Simulation summary

Calculations on rock-salt zinc telluride with RPBE yield a DOS within ~0.2 eV of EF of 0.472 states/eV per atom and an avg. Fermi velocity vF of 6.468 10⁵ m/s.
Calculations on iridium with WC+SOC yield a DOS within ~0.2 eV of EF of 0.905 states/eV per atom and an avg. Fermi velocity vF of 7.469 10⁵ m/s.
With LDA, we obtain for SnAl2CdO6 in P-6m2, #187 a DOS within ~0.2 eV of EF of 0.107 states/eV per atom.
Calculations on YAl2 in Fd-3m (-0.5% biaxial strain in the (001) plane) with PBEsol yield a DOS within ~0.2 eV of EF of 0.598 states/eV per atom.
With PBE, we obtain for gray antimony (Sb) (+1% strain applied along the [11-20] axis) (remark: doubtful) a DOS within ~0.2 eV of EF of 0.059 states/eV per atom.
With r2SCAN, we obtain for ZnAg in P4/mmm, #123 a DOS within ~0.2 eV of EF of 0.233 states/eV per atom and an avg. Fermi velocity vF of 15.12 10⁵ m/s.
Calculations on Ga2NP in P3m1, #156 (at 5 GPa) with LAK yield a DOS within ~0.2 eV of EF of 0.043 states/eV per atom.
Calculations on AlB2-type tungsten diboride in P6/mmm, #191 with r2SCAN yield a DOS within ~0.2 eV of EF of 0.441 states/eV per atom, an avg. Fermi velocity vF of 7.599 10⁵ m/s, a Voigt–Reuss–Hill shear modulus of 158.1 GPa, a Hill-averaged Young's modulus of 410.1 GPa, a C11 of 640.8 GPa and a C12 of 147.9 GPa.
Calculations on NbCrN2 in R-3m, #166 with PBE yield a DOS within ~0.2 eV of EF of 0.514 states/eV per atom, an avg. Fermi velocity vF of 4.803 10⁵ m/s, a spin polarization ratio near the Fermi energy of 3.23 % and a largest atomic spin magnetic moment of 2.072 μB.
With SCAN, we obtain for HgAc4LiGe2 in R-3m, #166 a DOS within ~0.2 eV of EF of 0.853 states/eV per atom.
With WC, we obtain for CoCu in P-6m2 (-2.4% biaxial strain in the (11-20) plane) a DOS within ~0.2 eV of EF of 0.938 states/eV per atom, an avg. Fermi velocity vF of 3.357 10⁵ m/s, a spin polarization ratio near the Fermi energy of -64.41 % and a largest atomic spin magnetic moment of 1.595 μB.
With PBE, we obtain for silver antimony selenide in P4/mmm, #123 (+1.5% [110] uniaxial strain, lateral dimensions fixed) a DOS within ~0.2 eV of EF of 0.286 states/eV per atom and an avg. Fermi velocity vF of 4.161 10⁵ m/s.